First-principles data

[r²SCAN+rVV10] (0001)-oriented AlN with three-quarters of a monolayer of fluorine atoms, referenced to the topmost aluminum layer, surface Al atom (bonded to 3 N, and to S of the adsorbate; 1.7 Å below the adsorbate-free surface's top heavy atom) beside intact adsorbed H2S, at a coverage of 1.00/nm² (remark: the slab has an unscreened polarization field; a bond of the surface opens): shortest bond length Al-N = 1.88 Å, longest bond length Al-N = 1.90 Å, bond length Al-S (to the adsorbate) = 2.38 Å